DFT-r2SCAN gives an ordered alloy with Si on 1 of 8 As sites in GaAs (F-43m) (neutral Ga8As7Si cell of symmetry F-43m, in shear on (111) along [11-2], other stresses relaxed) a true shear stress at a shear strain of 21% of 5.04 GPa, a true shear stress at a shear strain of 24.5% of 5.52 GPa, a true shear stress at a shear strain of 28% of 5.90 GPa, a true shear stress at a shear strain of 31.5% of 6.17 GPa, a true shear stress at a shear strain of 35% of 6.28 GPa and a true shear stress at a shear strain of 38.5% of 6.20 GPa.

RPBE predicts that HfB$_2$ (#191) (AlB$_2$-type, (0001)[2$\bar{1}$$\bar{1}$0] shear, other stress components relaxed) has a true shear stress at a shear strain of 21% of 38.0 GPa, a true shear stress at a shear strain of 24.5% of 39.7 GPa, a true shear stress at a shear strain of 28% of 40.0 GPa, a true shear stress at a shear strain of 31.5% of 39.1 GPa and a true shear stress at a shear strain of 35% of 37.5 GPa.

DFT-PBEsol gives Al$_2$Pt (#225) (fluorite structure, (111)[11$\bar{2}$] shear, other stress components relaxed) a true shear stress at a shear strain of 1.4% of 0.55 GPa, a true shear stress at a shear strain of 3.5% of 1.41 GPa, a true shear stress at a shear strain of 7% of 3.01 GPa, a true shear stress at a shear strain of 10.5% of 4.81 GPa and a true shear stress at a shear strain of 14% of 6.23 GPa.

DFT-PBEsol gives Ni3Al (Pm-3m) (L12 structure, in shear on (111) along [1-10], other stresses relaxed) a true shear stress at a shear strain of 1.4% of 0.93 GPa, a true shear stress at a shear strain of 3.5% of 2.25 GPa, a true shear stress at a shear strain of 7% of 3.98 GPa, a true shear stress at a shear strain of 10.5% of 4.94 GPa, a true shear stress at a shear strain of 14% of 5.02 GPa and a true shear stress at a shear strain of 16.2% of 5.08 GPa.

DFT-PBEsol gives RuO$_2$ (#136) (rutile structure, shear on the (001) plane in the [010] direction, remaining stresses relaxed to zero) a true shear stress at a shear strain of 21% of 23.4 GPa, a true shear stress at a shear strain of 24.5% of 26.8 GPa, a true shear stress at a shear strain of 28% of 30.2 GPa, a true shear stress at a shear strain of 31.5% of 32.7 GPa and a true shear stress at a shear strain of 35% of 31.8 GPa.

DFT-r2SCAN predicts that Os (#194) (under (0001)[2$\bar{1}$$\bar{1}$0] shear, all other stress components relaxed) (remark: past the first instability in r2SCAN) has a true shear stress at a shear strain of 10.5% of 24.3 GPa, a true shear stress at a shear strain of 12.2% of 26.2 GPa, a true shear stress at a shear strain of 14% of 27.3 GPa, a true shear stress at a shear strain of 15.6% of 27.6 GPa, a true shear stress at a shear strain of 17.5% of 27.1 GPa and a true shear stress at a shear strain of 21% of 22.9 GPa.

DFT-r2SCAN predicts that AlRh (#221) (under (110)[001] shear, all other stress components relaxed) (remark: past the first instability in r2SCAN) has a true shear stress at a shear strain of 21% of 17.1 GPa, a true shear stress at a shear strain of 24.5% of 17.7 GPa, a true shear stress at a shear strain of 28% of 17.9 GPa, a true shear stress at a shear strain of 31.5% of 17.5 GPa and a true shear stress at a shear strain of 35% of 16.7 GPa.

DFT-r2SCAN gives GeTe (#160) (polar rhombohedral phase, resolved shear on (11$\bar{2}$0) in [$\bar{1}$101], other stresses zero) a true shear stress at a shear strain of 1.4% of 0.52 GPa, a true shear stress at a shear strain of 3.5% of 1.26 GPa and a true shear stress at a shear strain of 5.2% of 1.77 GPa.